At the DD-r2SCAN level, the complex formed by phosphorus incorporated on the silicon sublattice and phosphorus incorporated on the silicon sublattice (PSi–PSi) in α-quartz silica (net spin 1 μB at charge -1 and 0 μB at charge -2, in a metastable form at charge -1) (remark: one charge is never the lowest (negative U); one vibration describes it poorly; other motions may carry the capture; such barriers missed their lab check, and real ones can be far lower) shows an electron capture barrier from Marcus theory (initial charge state -1) of 0.18 eV.

At the HSE06 level, the complex formed by nitrogen incorporated on the carbon sublattice and oxygen incorporated on the carbon sublattice (NC–OC) in 4H-silicon carbide in P6₃mc (on the hexagonal site of C and the quasi-cubic site of C, net spin 1 μB at charge 0 and 0 μB at charge -1, in a metastable form at charge 0) (remark: one charge is never the lowest (negative U); it has rearranged away from the named sites; one vibration describes it poorly; from an extrapolated curve; such barriers missed their lab check, and real ones can be far lower) shows an electron capture barrier from Marcus theory (initial charge state 0) of 0.05 eV and a ΔE_b for h⁺ capture (Marcus), initial charge state -1 of 1.04 eV.